{"compound": "CaRhGe3", "space_group": "I4mm", "system": "substitutional Cd on the Ca site, 1 in 5", "method": "r2SCAN meta-GGA", "lattice constant a [Å]": 4.303, "lattice constant c [Å]": 10.35, "mean distance from the doped site to its 17 nearest neighbours [Å]": 3.362, "change in volume per atom [%]": -0.710}